DFT results

Cd2SnGeAs4 (I-42m) by DFT-PBEsol → volume per atom 26.5 A^3/atom